r2SCAN + defect scattering theory predicts that a Si monovacancy neighboring an O interstitial (V_Si–Oᵢ) in yttrium monosilicide (space group Cmcm, #63) (remark: not checked against measurements) has an isotropic average of the dilute-limit defect resistivity per at.% of 83.3 μΩ cm per at.%, a Δρ_0,a/c in the dilute limit of 162 μΩ cm per at.%, a dρ_0,b/dc (c → 0) of 72.2 μΩ cm per at.% and a c-axis residual resistivity per atomic percent in the dilute limit of 16.2 μΩ cm per at.%. ωB97X-D3(BJ) gives the bimolecular gas-phase exchange TaH₃(CH₃O)₂ + AlH₃ → TaH₄(CH₃O) + AlH₂(CH₃O) a ΔS‡ (298 K, 1 bar, singlet path, vs. separated reactants) of -171.3 J/(mol K) and a ZPE(TS) − ΣZPE(isolated reactants) for the singlet path of 15.5 kJ/mol.